When a Br atom (bonded to Si of the surface) of reacted HBr (split into Br (on Si) and H (on N)) on bare β-Si3N4(10-10) (coverage 0.76 per nm²) is calculated with HSE06 ΔSCF on r²SCAN+rVV10 geometries (remark: not checked against measurements; other products may be lower), the Br 3d5/2 binding energy shift relative to Br bonded to H in gas-phase HBr is -1.82 eV.